Crystal, Case, Method, Remark, E(adsorbed products) − E(separated reactants) [eV]
clean Mo(110) surface, "reaction Hacac → acac* + H* (by O-H scission; Hacac = acetylacetone (enol)), 1.12 nm² periodic slab model", r2SCAN+rVV10, not checked against measurements, -3.80
bare Ru(0001), "reaction MoO2Br2 → MoO2Br* + Br*, 1.01 nm² cell", r2SCAN+rVV10, not checked against measurements, -4.33